Calculated properties

* the reaction (CH3)2NNH2* → N(CH3)2* + NH2* on Rh(111) precovered with 7.9 NH per nm², 1.01 nm² cell: harmonic transition-state theory on r2SCAN+rVV10//rev-vdW-DF2 (remark: the same calculation in rev-vdW-DF2 missed its lab check on clean surfaces' barriers; the layer rearranges into a higher form than its reference, and a lower one may exist; the slab's lower magnetic state isn't used; may be too fast, as any rise to the separated fragments isn't counted) 200 °C forward rate constant, log10(k/s⁻¹) -0.5, 300 °C forward rate constant, log10(k/s⁻¹) 1.5, 400 °C forward rate constant, log10(k/s⁻¹) 3.0, base-10 logarithm of the reaction probability per incident gas molecule at 300 °C, if not blocked by the layer -8.9
* reaction MoH2(EtCp)2* → MoH(EtCp)2* + H* on Mo(110): harmonic transition-state theory on optB88-vdW//rev-vdW-DF2 (remark: the same calculation in rev-vdW-DF2 missed its lab check on barriers; an adsorbate's ring lies on the surface, and has nearly left its metal; it probably has a faster way to split) 200 °C forward rate constant, log10(k/s⁻¹) 12.0, 300 °C forward rate constant, log10(k/s⁻¹) 12.2, 400 °C forward rate constant, log10(k/s⁻¹) 12.4, log10 of the reverse rate coefficient in s⁻¹ per surface site at 300 °C, for unit coverages of the reacting species 10.1
* Ir(acac)2* → Ir(CH3C(O)CHC(CH2)O)(acac)* + H* on Ir(100), acac: acetylacetonate: harmonic transition-state theory on RPBE//rev-vdW-DF2 (remark: the barrier may be far too high, as the path may not begin at the reactant's lowest pose) 200 °C forward rate constant, log10(k/s⁻¹) 0.0, 300 °C forward rate constant, log10(k/s⁻¹) 2.0, 400 °C forward rate constant, log10(k/s⁻¹) 3.4, log10 of the reverse rate coefficient in s⁻¹ per surface site at 300 °C, for unit coverages of the reacting species -1.9
* elementary step AlCl2I* → AlClI* + Cl* on the Al/Cu-terminated η2-CuAl(001) surface, with cell axes ordered b < c < a: harmonic transition-state theory on RPBE//rev-vdW-DF2 (remark: the saddle is mainly another motion than the bond's breaking) 200 °C forward rate constant, log10(k/s⁻¹) 8.9, 300 °C forward rate constant, log10(k/s⁻¹) 9.7, 400 °C forward rate constant, log10(k/s⁻¹) 10.3, log10 of the reverse rate coefficient in s⁻¹ per surface site at 300 °C, for unit coverages of the reacting species 10.2, common logarithm of the reaction probability per molecule striking the surface from the gas at 300 °C 0.0
* splitting of surface-bound N(CH3)2 into adsorbed CH3NCH2 and one hydrogen adatom on the aluminum-terminated (110) face of Al3Ta precovered with 8.6 oxygen atoms per square nanometer, 1.4 nm² cell: harmonic transition-state theory on r2SCAN+rVV10//rev-vdW-DF2 (remark: the same calculation in rev-vdW-DF2 missed its lab check on clean surfaces' barriers; the surface itself rearranges; the layer rearranges into a lower form than its reference; the layer has a lower arrangement that the search missed; counts from the reactant's rearranged layer; the search may have missed a lower arrangement of the layer) 200 °C forward rate constant, log10(k/s⁻¹) -3.3, 300 °C forward rate constant, log10(k/s⁻¹) -0.3, 400 °C forward rate constant, log10(k/s⁻¹) 1.8
* splitting of surface-bound SiHCl3 into adsorbed SiCl3 and one hydrogen adatom on the silicon-terminated (110) face of Mo3Si precovered with 14.8 fluorine atoms per square nanometer, 1.35 nm² cell: harmonic transition-state theory on r2SCAN+rVV10//rev-vdW-DF2 (remark: the same calculation in rev-vdW-DF2 missed its lab check on clean surfaces' barriers; the surface itself rearranges; the layer rearranges into a lower form than its reference; the layer has a lower arrangement that the search missed; counts from the reactant's rearranged layer; the top may be too high, as its layer is in a higher form than the reactant's; may include a further rebuilding of the surface; the barrier may be too low, as DFT didn't follow the whole path) 200 °C forward rate constant, log10(k/s⁻¹) -0.6, 300 °C forward rate constant, log10(k/s⁻¹) 1.5, 400 °C forward rate constant, log10(k/s⁻¹) 3.0
* breakdown of surface-bound SiH3N(CH3)2 to adsorbed N(CH3)2 and SiH3 fragments on (010)-oriented ScSi (Sc/Si surface termination, unit cell edges c < a < b): harmonic transition-state theory on RPBE//rev-vdW-DF2 (remark: the saddle has no imaginary mode on a rigid slab) 200 °C forward rate constant, log10(k/s⁻¹) 13.0, 300 °C forward rate constant, log10(k/s⁻¹) 13.1, 400 °C forward rate constant, log10(k/s⁻¹) 13.1, log10 of the reverse rate coefficient in s⁻¹ per surface site at 300 °C, for unit coverages of the reacting species 6.4, common logarithm of the reaction probability per molecule striking the surface from the gas at 300 °C -0.6
* dissociation of adsorbed SiH3CH3 into adsorbed SiH2CH3 and H on Cl-covered, Si-terminated tetragonal MoSi2(112) (8.1 Cl nm⁻²), 1.24 nm² cell: harmonic transition-state theory on rev-vdW-DF2 (remark: this method missed its lab check on clean surfaces' barriers; the surface itself rearranges; the layer has a lower arrangement that the search missed; the layer rearranges into a higher form than its reference, and a lower one may exist; may include a further rebuilding of the surface) 200 °C forward rate constant, log10(k/s⁻¹) -5.3, 300 °C forward rate constant, log10(k/s⁻¹) -2.3, 400 °C forward rate constant, log10(k/s⁻¹) -0.1
* the reaction Ru(acac)* → Ru* + acac* on Al/Ru-terminated RuAl(110), acac: acetylacetonate: harmonic transition-state theory on RPBE//rev-vdW-DF2 200 °C forward rate constant, log10(k/s⁻¹) 5.1, 300 °C forward rate constant, log10(k/s⁻¹) 6.4, 400 °C forward rate constant, log10(k/s⁻¹) 7.2, log10 of the reverse rate coefficient in s⁻¹ per surface site at 300 °C, for unit coverages of the reacting species 7.7
* the reaction Hf(N(CH3)2)3(Cp)* → Hf(N(CH3)2)3* + (Cp)* on Hf/N-terminated HfN(100): harmonic transition-state theory on r2SCAN+rVV10//rev-vdW-DF2 (remark: the same calculation in rev-vdW-DF2 missed its lab check on barriers; a much lower path may exist; only an estimate, as no saddle converged) 200 °C forward rate constant, log10(k/s⁻¹) 1.2, 300 °C forward rate constant, log10(k/s⁻¹) 3.5, 400 °C forward rate constant, log10(k/s⁻¹) 5.2, log10 of the reverse rate coefficient in s⁻¹ per surface site at 300 °C, for unit coverages of the reacting species -9.1, common logarithm of the reaction probability per molecule striking the surface from the gas at 300 °C 0.0
* reaction Ni(Me-amd)2* → Ni(Me-amd)* + Me-amd* on Al-terminated Ni2Al3(10-11), Me-amd: N,N'-dimethylacetamidinate: harmonic transition-state theory on RPBE//rev-vdW-DF2 (remark: no saddle, as the path falls straight to the products) 200 °C forward rate constant, log10(k/s⁻¹) 11.7, 300 °C forward rate constant, log10(k/s⁻¹) 11.8, 400 °C forward rate constant, log10(k/s⁻¹) 12.0, log10 of the reverse rate coefficient in s⁻¹ per surface site at 300 °C, for unit coverages of the reacting species -1.6, common logarithm of the reaction probability per molecule striking the surface from the gas at 300 °C 0.0
* the reaction Al(CH3)2Cl* → Al(CH3)2* + Cl* on Al/Cu-terminated θ-CuAl2(101): harmonic transition-state theory on r2SCAN+rVV10//rev-vdW-DF2 (remark: the same calculation in rev-vdW-DF2 missed its lab check on barriers) 200 °C forward rate constant, log10(k/s⁻¹) 13.0, 300 °C forward rate constant, log10(k/s⁻¹) 13.1, 400 °C forward rate constant, log10(k/s⁻¹) 13.1, log10 of the reverse rate coefficient in s⁻¹ per surface site at 300 °C, for unit coverages of the reacting species 12.8, common logarithm of the reaction probability per molecule striking the surface from the gas at 300 °C 0.0
* the reaction AlH(CH3)2* → Al(CH3)2* + H* on Al/Ir-terminated IrAl(110) precovered with 2.9 CH2CHCH2 per nm², 1.02 nm² cell: harmonic transition-state theory on optB88-vdW//rev-vdW-DF2 (remark: the same calculation in rev-vdW-DF2 missed its lab check on clean surfaces' barriers; an earlier saddle may be higher) 200 °C forward rate constant, log10(k/s⁻¹) 0.9, 300 °C forward rate constant, log10(k/s⁻¹) 3.1, 400 °C forward rate constant, log10(k/s⁻¹) 4.6, log10 of the reverse rate coefficient in s⁻¹ per surface site at 300 °C, for unit coverages of the reacting species 2.2, base-10 logarithm of the reaction probability per incident gas molecule at 300 °C, if not blocked by the layer 0.0
* reaction SiH2I2* → SiHI2* + H* on Si-terminated CoSi2(111) precovered with 2.7 Me-amd per nm², 1.49 nm² cell, Me-amd: N,N'-dimethylacetamidinate: harmonic transition-state theory on optB88-vdW//rev-vdW-DF2 (remark: the same calculation in rev-vdW-DF2 missed its lab check on clean surfaces' barriers; the layer has a lower arrangement that the search missed; the barrier may be too low, as DFT didn't follow the whole path) 200 °C forward rate constant, log10(k/s⁻¹) 7.7, 300 °C forward rate constant, log10(k/s⁻¹) 8.5, 400 °C forward rate constant, log10(k/s⁻¹) 9.1, base-10 logarithm of the reaction probability per incident gas molecule at 300 °C, if not blocked by the layer -0.6
* the reaction cyclo[C(CH2CH3)(SiI)CHCHCHCH]* → (EtCp)* + SiI* on Ni/Si-terminated NiSi(010) (axes b < a < c): harmonic transition-state theory on optB88-vdW//rev-vdW-DF2 (remark: the same calculation in rev-vdW-DF2 missed its lab check on barriers) 200 °C forward rate constant, log10(k/s⁻¹) 2.8, 300 °C forward rate constant, log10(k/s⁻¹) 4.9, 400 °C forward rate constant, log10(k/s⁻¹) 6.3, log10 of the reverse rate coefficient in s⁻¹ per surface site at 300 °C, for unit coverages of the reacting species 1.6
* the reaction CH3OH* → CH3* + OH* on Ru(10-15) precovered with 1.8 acac per nm², 1.69 nm² cell, acac: acetylacetonate: harmonic transition-state theory on r2SCAN+rVV10//rev-vdW-DF2 (remark: the same calculation in rev-vdW-DF2 missed its lab check on clean surfaces' barriers; the barrier may be too high, as the path starts above the reactants' lowest state) 200 °C forward rate constant, log10(k/s⁻¹) -8.3, 300 °C forward rate constant, log10(k/s⁻¹) -4.6, 400 °C forward rate constant, log10(k/s⁻¹) -2.0, log10 of the reverse rate coefficient in s⁻¹ per surface site at 300 °C, for unit coverages of the reacting species -15.8, base-10 logarithm of the reaction probability per incident gas molecule at 300 °C, if not blocked by the layer -6.8
* reaction Hf(N(CH3)2)4* → Hf(CH3NCH2)(N(CH3)2)3* + H* on Si-terminated HfSi(210) (axes b < c < a): harmonic transition-state theory on r2SCAN+rVV10//rev-vdW-DF2 (remark: the same calculation in rev-vdW-DF2 missed its lab check on barriers) 200 °C forward rate constant, log10(k/s⁻¹) 4.6, 300 °C forward rate constant, log10(k/s⁻¹) 6.1, 400 °C forward rate constant, log10(k/s⁻¹) 7.1, log10 of the reverse rate coefficient in s⁻¹ per surface site at 300 °C, for unit coverages of the reacting species 3.6, common logarithm of the reaction probability per molecule striking the surface from the gas at 300 °C 0.0
* elementary reaction ZrI4(ads) + AlCl2(ads) → AlCl2I(ads) + ZrI3(ads) on the Al-terminated (110) surface of ZrAl3 (D0_23): harmonic transition-state theory on RPBE//rev-vdW-DF2 log10 k_fwd (s⁻¹ per site, unit coverages) at 200 °C 8.1, log10 k_fwd (s⁻¹ per site, unit coverages) at 300 °C 8.9, log10 k_fwd (s⁻¹ per site, unit coverages) at 400 °C 9.4, log10 of the reverse rate coefficient in s⁻¹ per surface site at 300 °C, for unit coverages of the reacting species 9.7
* the reaction Mo(CH3NCH2)(N(CH3)2)3* → Mo(N(CH3)2)3* + CH3NCH2* on Si-terminated Mo5Si3(110): harmonic transition-state theory on RPBE//rev-vdW-DF2 (remark: further bonds break past the saddle) 200 °C forward rate constant, log10(k/s⁻¹) 0.7, 300 °C forward rate constant, log10(k/s⁻¹) 2.8, 400 °C forward rate constant, log10(k/s⁻¹) 4.3, log10 of the reverse rate coefficient in s⁻¹ per surface site at 300 °C, for unit coverages of the reacting species -9.2
* the reaction BH2N(C(CH3)(NCH3))(CH3)* → Me-amd* + BH2* on Co(0001), Me-amd: N,N'-dimethylacetamidinate: harmonic transition-state theory on r2SCAN+rVV10//rev-vdW-DF2 (remark: the same calculation in rev-vdW-DF2 missed its lab check on barriers; a lower, chelated state may have been missed) 200 °C forward rate constant, log10(k/s⁻¹) 3.4, 300 °C forward rate constant, log10(k/s⁻¹) 5.2, 400 °C forward rate constant, log10(k/s⁻¹) 6.5
* reaction IrCl(CO)3* + H* → Ir(CO)3* + HCl* on Si-terminated IrSi(011) (axes b < a < c) precovered with 10.2 H per nm², 1.57 nm² cell: harmonic transition-state theory on rev-vdW-DF2 (remark: this method missed its lab check on clean surfaces' barriers; the layer rearranges into a higher form than its reference, and a lower one may exist; only an estimate, as no saddle converged; may be too fast, as any rise to the separated fragments isn't counted) log10 k_fwd (s⁻¹ per site, unit coverages) at 200 °C -1.6, log10 k_fwd (s⁻¹ per site, unit coverages) at 300 °C 1.0, log10 k_fwd (s⁻¹ per site, unit coverages) at 400 °C 2.9